Calculated properties

crystal; symmetry; system; functional; remark; result
GeSiO4 (0 0 1); P21, monoclinic; 7.1 Å thick film; PBE; -; ionization energy 8.08 eV
Ga8AlInAs10; P-4; -; PET-OMat-S (machine-learned potential); -; cell volume per atom 24.3 Å³/atom
elemental ruthenium (10-10); -; 11.6 Å thick film; LDA; -; average DOS within approximately ±0.2 eV of the Fermi level 1.123 states/eV per atom
HfTeF2; P4/mmm, tetragonal; -; PBEsol; doubtful: the gap is so narrow that the bands may be crossed or inverted; calculated E_gap 0.10 eV
trisodium orthovanadate; I-42m, tetragonal; Hf_{V} defect, 1-in-4 doping, with +2.4% equibiaxial strain parallel to (001); HSE06; -; "calculated max. energy gap near E_F 4.613 eV; calculated energy of the lowest unoccupied state relative to the highest occupied state 0.664 eV; net spin magnetic moment per cell 1 μ_B; largest local spin magnetic moment μ_spin 0.240 μ_B"
Y2SSe2; P-6m2, hexagonal; -; MACE-MPA-0 (machine-learned potential); -; E_form -1.71 eV/atom
Co3LiO6; C2/m, monoclinic; neutral V_{Co} defect (site 2 of 2), 30-atom supercell, elemental reference states; WC; doubtful: it includes the strain energy of another functional's geometry; defect formation enthalpy ΔH_f 3.84 eV
rhombohedral BiAlO3; R3c; (11-20) surface, 8.1 Å film; PBE; -; calculated E_g^dir 2.879 eV
Al5PAs3Sb (0 1 0); Imm2, orthorhombic; 6.1 Å thick film; HSE06; -; ionization energy 5.34 eV
Al2Cu3Ni3 (11-20); R-3m, rhombohedral; 8.1 Å thick film; PBE; -; average DOS within approximately ±0.2 eV of the Fermi level 0.596 states/eV per atom
CsCl-type CsI; Pm-3m; (110) surface, 13.2 Å film; PBE; -; "mean nearest-neighbour (NN) spacing 3.988 angstrom; separation of the film's two opposite outermost atomic planes 9.891 angstrom; minimum interatomic distance 3.966 angstrom"
CuIn4; Ccce; -; PBEsol; -; cell volume per atom 22.6 Å³/atom
ReW3S8; Pmm2, orthorhombic; Cl_{S} defect (site 4 of 4), 6.25% Cl doping; LDA; -; average DOS within approximately ±0.4 eV of the Fermi level 0.149 states/eV per atom
Y2TeO6; R-3; (10-11) surface, 9.8 Å film; PBEsol; -; γ_surf 0.77 J/m^2
CoRuSi2; P21, monoclinic; -; PBE; -; "length of lattice vector a 4.608 angstrom; b 4.611 angstrom; unit cell dimension c 4.612 angstrom; D_calc 7.328 g/cc; mean nearest-neighbour (NN) spacing 2.343 angstrom; lattice angle β of the conventional cell 90.34 degrees"
HfGeSi4N8; Pm; -; PET-OMat-S+D3(BJ) (machine-learned potential); -; cell volume per atom 11.8 Å³/atom
Ga2AgLiTe4; I-4, tetragonal; -; PBEsol; -; "D_calc 5.376 g/cc; mean nearest-neighbour (NN) spacing 2.654 angstrom; length of lattice vector a 6.283 angstrom; unit cell dimension c 11.97 angstrom; avg. distance from Ag to its 4 NNs 2.740 angstrom; avg. distance from Li to its 4 NNs 2.714 angstrom"
NbBiCs4Br12; R-3m, rhombohedral; -; HSE06@PBE; -; calculated E_gap 1.60 eV
Ta3CN2 (0 1 0); Ama2, orthorhombic; 4.5 Å thick film; PBE; -; workfunction 4.57 eV
Al5GaN6; R3, rhombohedral; Ge_{Ga} defect, 1 of 4 replaced; PBE; -; "net spin magnetic moment per cell 0.924 μ_B; largest local spin magnetic moment μ_spin 0.193 μ_B"
Al4Ga; C2/m, monoclinic; -; MACE-MPA-0 (machine-learned potential); -; "Hill shear modulus 22.34 GPa; Young's modulus (Voigt–Reuss–Hill average) 61.20 GPa"
titanium disilicide; -; (100)-cut slab, approximately 7 Å thick, with Ta on the outermost Ti sites; PBEsol; -; workfunction 4.21 eV
Ti8C5; R-3m, rhombohedral; F_{C} defect (site 3 of 3), 1 of 10 replaced; r2SCAN; -; substitution energy E_sub -2.25 eV
Pb2Na3; Cmmm, orthorhombic; -; LDA; without LO-TO splitting; top zone-centre optical mode 165 cm⁻¹